DFT results

## cadmium manganite (Imma)
HSE06 hybrid DFT results
elastic Debye temperature θ_D: 444.9 K

## TiZr2C2 (Immm), on the lattice of HfZr2C2
HSE06 hybrid DFT results
elastic Debye temperature θ_D: 546.2 K